- Ga2Se2Te [No. 9]: r2SCAN+rVV10 crystallographic density D_x 5.29 g/cc, formation energy ΔE_cp relative to the most competing phases 31 meV per atom, cohesive energy of the solid 3.35 eV/atom
- AuF2Na [No. 166]: r2SCAN bulk modulus B_0 47 GPa
- CuNaO [No. 139]: r2SCAN formation energy -1.12 eV/atom
- H4IrO4Th3 [No. 123], (001) surface plane: r2SCAN+rVV10 E_vac − E_F 3.23 eV
- CaFe4As12 [Im-3]: r2SCAN volume 16.9 Å3/atom
- Co3Mn3Si2 [No. 224]: r2SCAN theoretical electronic band gap 0.00 eV
- ordered In0.8Al0.2N [No. 33]: r2SCAN formation energy -0.39 eV/atom
- O6RuZr2 [No. 14]: r2SCAN maximum local magnetic moment 1.08 μ_B, volume magnetization μ_0M 0.00 T, energy of the lowest non-ferromagnetic order relative to the ferromagnetic state -17 meV per magnetic atom
- molybdenum pentoxide (Mo2O5) [No. 14]: r2SCAN+rVV10 crystallographic density D_x 5.57 g/cc, cohesive energy of the solid 5.85 eV/atom, density of states at the Fermi level 0.255 per eV per atom
- W4Al [I4/m], (310) surface: r2SCAN E_vac − E_F 4.89 eV
- C3Ca5Se3 [No. 2]: the learned potential PET-MAD, at its own relaxed structure and not DFT's equilibrium volume predicted by a machine-learned interatomic potential 21.14 Å3/atom, MLIP formation energy (MLIP-relaxed structures) -1.299 eV/atom, MLIP energy above competing phases (MLIP-relaxed structures) 95 meV per atom
- TiTa2Co9 [P-3m1]: r2SCAN bulk modulus B_0 233 GPa
- H7LuMgTi [No. 2]: r2SCAN+rVV10 volume 8.2 Å3/atom
- O3PdZr [No. 2]: r2SCAN formation energy -2.42 eV/atom
- GaN2Zn [No. 164]: r2SCAN volume 12.9 Å3/atom
- CaFe8O16Zn3 [No. 122]: r2SCAN+U formation energy -1.80 eV/atom
- In3S5Tl [No. 11]: r2SCAN formation energy -0.75 eV/atom
- CCo2Mn2 [No. 123]: r2SCAN maximum local magnetic moment 3.04 μ_B, volume magnetization μ_0M 1.94 T, absolute spin polarisation at the Fermi level 11 %, energy of the lowest non-ferromagnetic order relative to the ferromagnetic state 98 meV per magnetic atom
- C3NV4 [No. 166]: r2SCAN G 180 GPa, E 456 GPa
- N5W3 [No. 8]: r2SCAN volume 10.3 Å3/atom
- NiSn2Te3 [P3]: r2SCAN+rVV10 (remark: the magnetic order is undecided) magnetic moment per atom 0.03 μB per atom
- CaFe14Mn2O24 [No. 12]: r2SCAN+U volume 11.3 Å3/atom
- La6MnTe2 [No. 189]: r2SCAN magnetic moment per atom 0.02 μB per atom
- ordered SnTe0.5S0.5 [No. 166]: r2SCAN+rVV10 bulk modulus B_0 53 GPa
- FeGa2In2NO6 [No. 186]: r2SCAN+U spin-spiral stabilization energy relative to the most stable collinear configuration 23.0 meV per magnetic atom, turn angle per unit length of the magnetic spiral 723 ° per nm, spin-spiral wavelength λ 5 Å, deviation from collinearity of the nearest mutually rotated spins in the spin spiral 60 °
- LiTi3CN3 [Pm-3m]: r2SCAN volume 9.3 Å3/atom
- ordered Sr0.5Ca0.5ZrNSF [No. 25]: AFQMC on cohesion (with the RPA's size correction) AFQMC cohesive energy 6.04 eV/atom, relative correlation contribution to the cohesive energy 32 %
- ordered Hg0.5Zn0.5SnSb2 [No. 82]: r2SCAN+rVV10 formation energy -0.02 eV/atom
- BaF2HMnO2PSm2 [No. 160], (11-20) surface plane: r2SCAN specific surface energy 0.81 J m-2
- Co3ILa4O14 [No. 1]: r2SCAN+U magnetic moment per atom 0.00 μB per atom
- Ga2RhV [No. 123]: r2SCAN crystallographic density D_x 8.62 g/cc, formation energy ΔE_cp relative to the most competing phases 75 meV per atom, cohesive energy of the solid 4.39 eV/atom, density of states at the Fermi level 0.67 per eV per atom
- F5IrTi [No. 2]: r2SCAN+U volume 14.4 Å3/atom